a-SiO2 slab with 4.1 surface OH per nm², (tert-butyl)phosphine adsorbed, 1.45 nm² cell, gas at 10 Pa by transition-state theory on HSE06-D3(BJ)//r2SCAN+rVV10 (remark: not checked against measurements; one patch of a glass that a learned potential made; the slab has a lower form) => log10 θ_mol,eq (fractional, non-reactive) at 250 °C -4.0
OH- and NH-terminated β-Si3N4(0001) (6.0 OH/nm², 6.0 NH/nm²), MoO2Br2 adsorbed, 1.50 nm² cell, gas at 10 Pa by transition-state theory on HSE06-D3(BJ)//r2SCAN+rVV10 (remark: not checked against measurements; the slab has a lower form) => log10 θ_mol,eq (fractional, non-reactive) at 250 °C -5.8
a-Al2O3 with 7.2 F/nm², MoF6 adsorbed, 1.11 nm² cell, gas at 10 Pa by transition-state theory on HSE06-D3(BJ)//r2SCAN+rVV10 (remark: not checked against measurements; a lower, reacted state exists; includes a rearrangement of the surface; one patch of a glass that a learned potential made; the slab has a lower form) => log10 θ_mol,eq (fractional, non-reactive) at 250 °C 0.0
amorphous HfO2 with 6.7 OH per nm², (cyclopentadienyl)tris(dimethylamido)hafnium adsorbed on a full inhibitor layer of acetylacetone (enol) (bound by Hacac + OH* → C5H7O2* + H2O; 3.3 per nm²), less one molecule per cell,, 1.19 nm² cell, gas at 10 Pa by transition-state theory on r2SCAN+rVV10 (remark: not checked against measurements; one patch of a glass that a learned potential made; with estimated vibrations) => log10 θ_mol,eq (fractional, non-reactive) at 250 °C -9.0
clean Cu(111) surface, HfCl4 adsorbed on a full inhibitor layer of acetic acid (bound by AcOH → C2H3O2* + ½ H2; 6.7 per nm²), less one molecule per cell,, 1.48 nm² cell, gas at 10 Pa by transition-state theory on rev-vdW-DF2//r2SCAN+rVV10 (remark: not checked against measurements; the inhibitors move aside, over an unknown barrier; with estimated vibrations) => log10 θ_mol,eq (fractional, non-reactive) at 250 °C 0.0
clean Mo(110) surface, tricarbonyl(trimethylenemethane)ruthenium adsorbed on a full inhibitor layer of pyridine (bound by pyridine → C5H4N* + ½ H2; 4.6 per nm²), less one molecule per cell,, 1.54 nm² cell, gas at 10 Pa by transition-state theory on rev-vdW-DF2//r2SCAN+rVV10 (remark: not checked against measurements; with estimated vibrations) => log10 θ_mol,eq (fractional, non-reactive) at 250 °C -10.2
pristine TiN(100), RuO4 adsorbed on a full inhibitor layer of benzotriazole (bound by benzotriazole → C6H4N3* + ½ H2; 5.0 per nm²), less one molecule per cell,, 1.78 nm² cell, gas at 10 Pa by transition-state theory on rev-vdW-DF2//r2SCAN+rVV10 (remark: not checked against measurements; it binds more strongly between the inhibitors; the adsorbed precursor is ionized, so this holds only at about one per cell; with estimated vibrations) => log10 θ_mol,eq (fractional, non-reactive) at 250 °C -7.2
a-Ta2O5 slab with 4.7 surface OH per nm², MoO2Cl2 adsorbed on a full inhibitor layer of ethanol (bound by EtOH + OH* → C2H5O* + H2O; 4.7 per nm²), 1.27 nm² cell, gas at 10 Pa by transition-state theory on HSE06-D3(BJ)//r2SCAN+rVV10 (remark: not checked against measurements; one patch of a glass that a learned potential made; the slab has a lower form; with estimated vibrations) => log10 θ_mol,eq (fractional, non-reactive) at 400 °C -7.9